DFT results

We ran LDA on GaB4N4P (R3m) and found that its electronic density of states near the Fermi level (within about 0.2 eV) is 0.029 states/eV per atom.
When SbRh3 (#221) (in the VRh3 lattice) is calculated with HSE06, the electronic density of states near the Fermi level (within about 0.2 eV) is 0.251 states/eV per atom and the average Fermi velocity is 5.379 10⁵ m/s.
We ran r2SCAN on HfTiFe10 (#12) (remark: doubtful) and found that its electronic density of states near the Fermi level (within about 0.4 eV) is 0.731 states/eV per atom, its near-EF spin polarization is -49.39 %, its highest phonon frequency at q = 0 for the cell used in the calculation is 297.5 1/cm, its largest atomic spin magnetic moment is 2.701 μB and its ΔH_mix relative to TiFe5 (Cmmm) and HfFe5 (Cmmm) is 6.241 meV/atom.
We ran PBEsol on PdPtIn2 (#225) (in the PdNiIn2 lattice) (remark: without LO-TO splitting) and found that its ω_max(Γ) is 170 1/cm.